With SevenNet-l3i5 (machine-learned potential), we obtain for Rh₃CoGa₂ in P2/m (remark: without LO-TO splitting) an ω_max(Γ) of 221 cm⁻¹.

With optB88-vdW, we obtain for MgSc2Ir in Fm-3m a V/N of 18.5 Å³ per atom.